* ZrTaIrZn (space group P4mm): PW91+SOC density of electronic states g(E) within roughly 0.2 eV on either side of the Fermi level 0.811 states/eV per atom, ⟨vF⟩ 3.269 10⁵ m/s
* CaPb2 (space group P63/mmc), -3% biaxial strain parallel to (0001), zero out-of-plane strain: revPBE density of electronic states g(E) within roughly 0.2 eV on either side of the Fermi level 0.463 states/eV per atom, strain energy Es 20.31 meV per atom, average in-plane stress (tensile positive) -3.283 GPa
* Fe2AsI, two-dimensional (2D) nanosheet, uniaxially strained in-plane by +1%, normal to a shortest lattice vector, remaining dimensions unchanged: GGA-PBE density of electronic states g(E) within roughly 0.2 eV on either side of the Fermi level 0.602 states/eV per atom, spin polarization P close to the Fermi level -11.03 %, largest atomic spin magnetic moment 2.514 μB, strain energy Es 0.359 meV per atom, uniaxial membrane stress (negative in compression) 0.455 N/m
* TaMoN (space group P4/nmm): GGA-PBEsol density of electronic states g(E) within roughly 0.2 eV on either side of the Fermi level 0.266 states/eV per atom, Drude ħω_p (rms average over x, y and z) 5.657 eV, free-carrier plasma energy in the ab plane 6.737 eV, unscreened plasma frequency along c 2.292 eV, mean ρ0 × λ over crystal directions 12.77 10⁻¹⁶ Ω m², ρλ figure of merit for basal-plane transport 9.068 10⁻¹⁶ Ω m²
* V3Al (space group Pm-3n), spins ferromagnetic: GGA-PBE density of electronic states g(E) within roughly 0.2 eV on either side of the Fermi level 1.790 states/eV per atom, spin polarization P close to the Fermi level -0.48 %, largest atomic spin magnetic moment 0.211 μB
* SnAl2 (space group P6222): RPBE density of electronic states g(E) within roughly 0.2 eV on either side of the Fermi level 0.515 states/eV per atom
* B2 cobalt monosilicide: r²SCAN density of electronic states g(E) within roughly 0.2 eV on either side of the Fermi level 0.367 states/eV per atom, ⟨vF⟩ 3.757 10⁵ m/s, spin polarization P close to the Fermi level -48.02 %, largest atomic spin magnetic moment 0.965 μB
* YFe2B2 (space group I4/mmm): GGA-PBE density of electronic states g(E) within roughly 0.2 eV on either side of the Fermi level 0.731 states/eV per atom, spin polarization P close to the Fermi level -44.48 %, largest atomic spin magnetic moment 0.726 μB
* HfMoN2 (space group P4/nmm): GGA-PBE density of electronic states g(E) within roughly 0.2 eV on either side of the Fermi level 0.631 states/eV per atom
* simple cubic germanium (space group Pm-3m): LAK density of electronic states g(E) within roughly 0.2 eV on either side of the Fermi level 0.457 states/eV per atom, ⟨vF⟩ 14.14 10⁵ m/s
* B2 MgSc (space group Pm-3m), using the MgLu cell parameters: GGA-PBEsol density of electronic states g(E) within roughly 0.2 eV on either side of the Fermi level 1.256 states/eV per atom, ⟨vF⟩ 3.184 10⁵ m/s
* ordered NiSi0.25Ge0.75 (space group Pm), ε_biax = -2.4% in the (100) plane: GGA-PBEsol density of electronic states g(E) within roughly 0.2 eV on either side of the Fermi level 0.279 states/eV per atom, strain energy Es 7.728 meV per atom, average in-plane stress (tensile positive) -4.187 GPa